Simulation summary

With HSE06, we obtain for Sb_W in orthorhombic WP2 (1 out of 12) a D(E) averaged from about 0.4 eV below to about 0.4 eV above E_F of 0.177 states/eV per atom.
With LDA, we obtain for the (010) surface of CoSn4 (space group Ccce) (17.2 Å film) (remark: doubtful: it includes the strain energy of another functional's geometry) a specific surface energy of 0.70 J/m^2.
With rMS-RPBEl, we obtain for neutral Vac_Ca in NaCaCrH6 (space group F-43m) (cell size N_atoms = 36) a calculated E_LUMO − E_HOMO of 0.000 eV.
Calculations on Ag5Cu4 (space group I4/mmm) with r2SCAN yield a V/N of 14.7 Å³ per atom.